According to rev-vdW-DF2 with HSE06 band edges, the platinum interstitial in cubic Dy$_2$O$_3$ (dysprosium oxide) in Ia$\bar{3}$, cubic (Δμ$_i$ = 0 for all elements, relative to the elemental phases) (remark: a lower state may be missing; the guest's 4f shell is frozen; not checked against measurements) has a formation energy with Fermi level in mid gap of 3.77 eV and a most stable charge with Fermi level in mid gap of 0.00 e.
According to PBEsol on HSE06 geometries, substitutional carbon on the oxygen site adjacent to substitutional nitrogen on the oxygen site in monoclinic zirconia in P2$_1$/c, monoclinic (charge 0, spin 1/2, on the O site with 4 Zr at a mean 2.21 Å and the O site with 3 Zr at a mean 2.09 Å, about C1 symmetry, nucleus: Zr with 5 O at 2.05 to 2.20 Å, 1 N at 2.11 Å and 1 C at 2.17 Å, 2.11 Å from the atom with the most spin) (remark: this charge is never the stable one; the isotropic part is numerically unsure by about 3 MHz; the isotropic part lacks core polarization) has an isotropic ⁹¹Zr hyperfine coupling a of 7.25 MHz.
At the DFT (PBEsol) level, the band of the bend of OH bonded to Si (mixed with the Si-O stretch of OH bonded to Si; the 2nd highest in wavenumber of 3 such; one mode per cell) at the reacting site before the step (O)2Hf(NEtMe)2* + H2O → (O)2Hf(NEtMe)(OH)* + HNEtMe (earlier: Hf(NEtMe)4 binds at O-H and loses NEtMe as HNEtMe, then the grafted group loses NEtMe as HNEtMe to another O-H) on amorphous SiO$_2$ with 4.1 OH/nm² (1.5 nm² supercell) (remark: not checked against measurements; one small patch, and a learned potential made the glass) shows an infrared intensity (per cell, field normal to the surface) of 17 km/mol.
At the ωB97M-V/SMD//B3LYP-D4 level, the aqueous cleavage of the Ga-N bond of Ga(OH)2(H2O)-NHGa(OH)2(H2O) (a cluster model of GaN) by HO2⁻ (keeping its O-O bond) (3 further explicit waters, etchant at 1 mol/L, a path on which the metal first binds the new group) (remark: this method missed its lab check; includes the metal's uptake of water; the metal may hold too few waters; forms with a further bridge, which can be much lower, were left out) shows a Gibbs energy of the intermediate relative to the separated reactants (with the bond whole and a new group other than water on the metal, 25 °C) of -52.5 kJ/mol.
According to DFT (r2SCAN), interstitial O near the interface of SiO2 on 4H-SiC(11-20) (1.4 Å into the 4H-SiC from interface 1, bonded to 2 Si at charge +2, bonded to 3 Si at charge -2) (remark: one site in one model; includes a wider rearrangement of the stack; the defect moves or rebonds away from this site; the same calculation in HSE06 missed its lab check) has an effective correlation energy U (charge -1) of -0.23 eV.
At the RPBE ΔSCF on r²SCAN+rVV10 geometries level, a surface Ta atom (bonded to 10 Ta, and to 2 Cl and W of the adsorbate; 0.2 Å above the adsorbate-free surface's top heavy atom) beside reacted WCl5 (split into ClW (on Ta) and 4 × Cl (on Ta)) on clean Ta(110) (adsorbed at an areal density of 0.81/nm²) (remark: its lab check passed, but had no case like this; other products may be lower) shows a core-level Ta 4f7/2 binding energy (from the Fermi level, calibrated to one measured line) of 22.43 eV and a core-level Ta 4f7/2 binding-energy shift (relative to the substrate's own line) of 0.86 eV.
At the optB88-vdW//rev-vdW-DF2 level, the reaction Pt(CH3)2(CO)2(g) + 3 O3(g) → Pt(s) + 5/2 CO2(g) + 3 O2(g) + 3/2 CH4(g) (remark: this method missed its lab check, putting depositions too far uphill) shows an electronic reaction energy of -12.63 eV, a reaction free energy with each gas at 1 bar (200 °C) of -14.20 eV, a reaction free energy with each gas at 1 bar (300 °C) of -14.53 eV and a reaction free energy with each gas at 1 bar (400 °C) of -14.85 eV.
According to ωB97M-V/C-PCM//B3LYP-D4, H$_3$PO$_4$-induced splitting of Si(OSiH$_3$)F$_2$-OSiH$_3$ (SiO$_2$ model cluster) at its Si–O bond under aqueous conditions (microsolvated with 1 extra H2O, 1 mol·L⁻¹ etchant, associative (via adduct)) (remark: this method missed its lab check) has a Gibbs energy barrier at 25 °C (largest rise from the reactants or any minimum reached first) of 57.0 kJ/mol and a log10 of the Eyring rate per bond in s⁻¹ (25 °C, 1 mol/L of etchant) of 2.8.
At the r²SCAN + transition-state theory level, interstitial oxygen in amorphous InGaZnO$_4$ (site-averaged value) (remark: a learned potential made the glass; not checked against measurements; it may sooner change its charge at most sites; a lower hop is often missed) shows a log10 of the lowest-barrier hop's rate per second (charge 0, the O-O bond passes to another pair of O, at 100 °C) of 0.7, a log10 of the lowest-barrier hop's rate per second (charge 0, the O-O bond passes to another pair of O, at 250 °C) of 4.2 and a log10 of the lowest-barrier hop's rate per second (charge 0, the O-O bond passes to another pair of O, at 400 °C) of 6.1.
At the RPBE level, off-center Cl on Al's site in orthorhombic Al$_6$Re in Cmcm, orthorhombic (Al(8g) site) (remark: not checked against measurements; a lower pair with a displaced host atom isn't counted) shows a formation energy relative to that of Cl's most stable site (extreme Al-rich limit, where a native defect costs no energy) of 1.57 eV, a formation energy relative to that of Cl's most stable site (extreme Re-rich limit, where a native defect costs no energy) of 0.36 eV and a formation energy relative to that of Cl's most stable site (chemical potentials midway between their two extremes) of 0.56 eV.
At the DD-PBE0 level, oxygen vacancy in amorphous tin–zinc oxide (Sn:Zn atomic ratio 1:2) (site-averaged value) (remark: a learned potential made the glass; not checked against measurements; some of its traps are shallow in r2SCAN, and may ionise in a larger cell) shows a transition level below conduction band (+2/0) of 0.38 eV, a transition level below conduction band (+2/0, after any downhill hop at each charge) of 0.29 eV and a transition level below conduction band (+2/0, with both charges kept at one site) of 0.55 eV.
According to DFT (r2SCAN), an O atom (bonded to 3 In and 1 Ga; 2.57 Å from the defect) at interstitial H (charge -1; as H on metal; nearest metals In at 1.9 Å, In at 2.0 Å, In at 2.7 Å, In at 2.9 Å and In at 3.5 Å) in amorphous oxide with a metal composition of In:Ga:Zn = 4:1:1 (remark: such values missed their lab check; a learned potential made the glass; usually not the lowest form at this charge) has a quadrupole coupling C_Q of ¹⁷O of -2.69 MHz and a field-gradient asymmetry η of 0.89.